formula	case	functional	remark	pre-modification ⟨ICOHP(O–Hf)⟩ over unbroken backbonds of outward-displaced surface O coordinated by 2 added H [eV]	post-modification average ICOHP of the intact back-bonds to Hf from a raised surface O coordinated to 2 added H [eV]
initially bare amorphous HfO₂ surface at an adsorbed HF coverage of 15.1 nm⁻²	A = 1.20 nm² per surface cell	r2SCAN+rVV10	a rebuilt layer, which a real surface needn't reach; from a provisional projection; one patch of a glass that a learned potential made	-3.33	-3.97